DFT results

substitutional F at the O site in amorphous InGaZnO4, O site, original bond lengths 1.83 Å (Ga) and 2.11, 2.18, 2.27 Å (In) by HISS (remark: a learned potential made the glass; not checked against measurements; one site in one model; includes a lasting rearrangement of the glass) => transition level ε(+/-) measured down from the CBM -0.54 eV
O vacancy in amorphous In–Ga–Zn–O with a cation ratio In:Ga:Zn of 1:4:1, structure 1, 174 atoms per cell by HSE06 (relaxed in HSE06) (remark: a learned potential made the glass; not checked against measurements; the RPA puts such levels lower in energy; corrected for the glass's own relaxation) => trap depth below E_C of the (+2/0) level, with the energetically preferred site taken for each charge -0.31 eV
N-for-O substitution in amorphous Ga-Zn oxide with 1 Ga to every 1 Zn, O site, original bond lengths 1.89 Å (Ga) and 1.94, 1.97, 2.05 Å (Zn) by HSE06 (remark: a learned potential made the glass; not checked against measurements, and a related check on crystals missed; a single hole may be bound too weakly; one site in one model) => transition level ε(+/0) measured down from the CBM 1.39 eV, transition level ε(0/-) measured down from the CBM 1.66 eV, transition level ε(+/0) measured from the VBM 1.53 eV, transition level ε(0/-) measured from the VBM 1.26 eV
N on O's site in amorphous In-Zn oxide (In:Zn = 1:5), at an O site originally bonded to Zn at 1.90 Å, Zn at 1.91 Å, Zn at 1.92 Å, In at 2.30 Å by HISS (remark: a learned potential made the glass; not checked against measurements, and a related check on crystals missed; a single hole may be bound too weakly; one site in one model; may include the glass's own relaxation) => transition level ε(+/0) measured down from the CBM 1.26 eV, transition level ε(0/-) measured down from the CBM 1.34 eV, transition level ε(+/0) measured from the VBM 1.66 eV, transition level ε(0/-) measured from the VBM 1.59 eV
nitrogen substituting for oxygen in amorphous indium gallium zinc oxide (In:Ga:Zn = 3:1:1), at the oxygen site bound to zinc at 2.00 and 2.06 Å and to indium at 2.12 and 2.21 Å prior to defect formation by r2SCAN (remark: a learned potential made the glass; not checked against measurements, and a related check on crystals missed; the RPA puts such levels lower in energy; one site in one model) => transition level ε(+/-) measured down from the CBM 0.39 eV
O2 interstitial in amorphous Ga-Zn oxide with a cation ratio of Ga:Zn = 5:1, at a void-edge site hosting molecular O2 (S = 1) at q = 0, neither O coordinated to a metal by HISS (remark: a learned potential made the glass; not checked against measurements, and a related check on crystals missed; one site in one model) => transition level ε(0/2-) measured down from the CBM 1.20 eV, transition level ε(0/-) measured down from the CBM 1.46 eV, transition level ε(-/2-) measured down from the CBM 0.95 eV